HSE run on wurtzite GaN (space group P63mc), Li on Ga's site next to Sc on Ga's site finished: binding energy of the complex (energy released on pairing) for Li_Ga (q = +1) + Sc_Ga (q = 0) -> (Li_Ga-Sc_Ga) (q = +1) = 0.07 eV, binding energy of the complex (energy released on pairing) for Li_Ga (q = 0) + Sc_Ga (q = 0) -> (Li_Ga-Sc_Ga) (q = 0) = 0.07 eV, binding energy of the complex (energy released on pairing) for Li_Ga (q = -1) + Sc_Ga (q = 0) -> (Li_Ga-Sc_Ga) (q = -1) = 0.06 eV, binding energy of the complex (energy released on pairing) for Li_Ga (q = -2) + Sc_Ga (q = 0) -> (Li_Ga-Sc_Ga) (q = -2) = 0.10 eV
PBE0 run on m-ZrO2, pair made of substitutional magnesium on the zirconium site and substitutional yttrium on the zirconium site finished: binding energy of the complex (energy released on pairing) for Mg_Zr (q = 0) + Y_Zr (q = -1) -> (Mg_Zr-Y_Zr) (q = -1) = 0.20 eV, binding energy of the complex (energy released on pairing) for Mg_Zr (q = -2) + Y_Zr (q = -1) -> (Mg_Zr-Y_Zr) (q = -3) = -0.25 eV
HSE run on baddeleyite-type HfO2, pair made of substitutional silicon on the hafnium site and substitutional yttrium on the hafnium site finished: binding energy of the complex (energy released on pairing) for Si_Hf (q = +1) + Y_Hf (q = -1) -> (Si_Hf-Y_Hf) (q = 0) = 0.73 eV, binding energy of the complex (energy released on pairing) for Si_Hf (q = 0) + Y_Hf (q = -1) -> (Si_Hf-Y_Hf) (q = -1) = 0.45 eV
HSE run on c-In2O3, pair made of substitutional titanium on the indium site and an indium vacancy finished: binding energy of the complex (energy released on pairing) for Fermi energy at the conduction band edge = 1.55 eV, binding energy of the complex (energy released on pairing) for neutral pair from neutral constituents = 1.32 eV
HSE run on β-Si3N4, pair made of substitutional boron on the silicon site and substitutional magnesium on the silicon site (remark: the host may rearrange around B_Si–Mg_Si(+1)) finished: binding energy of the complex (energy released on pairing) for Fermi energy at the valence band edge = 1.13 eV
HSE run on 4H-SiC, pair made of antisite carbon on the silicon sublattice and substitutional vanadium on the silicon site finished: binding energy of the complex (energy released on pairing) for Fermi energy at the valence band edge = 0.06 eV, binding energy of the complex (energy released on pairing) for Fermi energy at mid-gap = 0.21 eV, binding energy of the complex (energy released on pairing) for Fermi energy at the conduction band edge = 0.13 eV, binding energy of the complex (energy released on pairing) for neutral pair from neutral constituents = 0.21 eV
r²SCAN run on zinc-blende GaAs, pair made of substitutional beryllium on the gallium site and substitutional tellurium on the arsenic site finished: binding energy of the complex (energy released on pairing) for Be_Ga (q = -1) + Te_As (q = +1) -> (Be_Ga-Te_As) (q = 0) = 0.47 eV
PBE0 run on α-quartz GeO2 (space group #152), pair made of substitutional hafnium on the germanium site and a hydrogen interstitial defect finished: binding energy of the complex (energy released on pairing) for Hf_Ge (q = 0) + H_i (q = +1) -> (Hf_Ge-H_i) (q = +1) = 0.26 eV
HSE run on rutile SnO2 (space group #136), oxygen divacancy (remark: v_O–v_O(+4) may not be converged) finished: binding energy of the complex (energy released on pairing) for Fermi energy at the valence band edge = -0.91 eV
r²SCAN run on β-Ga2O3 (space group C2/m), Sn on Ga's site next to Zn on Ga's site finished: binding energy of the complex (energy released on pairing) for Sn_Ga (q = +1) + Zn_Ga (q = +1) -> (Sn_Ga-Zn_Ga) (q = +2) = -0.19 eV, binding energy of the complex (energy released on pairing) for Sn_Ga (q = +1) + Zn_Ga (q = 0) -> (Sn_Ga-Zn_Ga) (q = +1) = 0.09 eV, binding energy of the complex (energy released on pairing) for Sn_Ga (q = +1) + Zn_Ga (q = -1) -> (Sn_Ga-Zn_Ga) (q = 0) = 0.48 eV
HSE run on h-BN, pair made of substitutional aluminum on the boron site and antisite boron on the nitrogen sublattice (remark: B_N(+1) may not be converged) finished: binding energy of the complex (energy released on pairing) for Al_B (q = 0) + B_N (q = +1) + h⁺ -> (Al_B-B_N) (q = +2) = 2.63 eV, binding energy of the complex (energy released on pairing) for Al_B (q = 0) + B_N (q = +1) -> (Al_B-B_N) (q = +1) = 1.75 eV
r²SCAN run on HfZrO4 (space group #7), pair made of substitutional tantalum on the hafnium site and substitutional yttrium on the zirconium site, ordered arrangement of the alloy atoms (remark: some electrons of Ta_Hf–Y_Zr(-5) may be the host's own; Ta_Hf–Y_Zr(-5) may not be converged; some electrons of Ta_Hf(-4) may be the host's own) finished: binding energy of the complex (energy released on pairing) for Ta_Hf (q = -4) + Y_Zr (q = -1) -> (Ta_Hf-Y_Zr) (q = -5) = -0.34 eV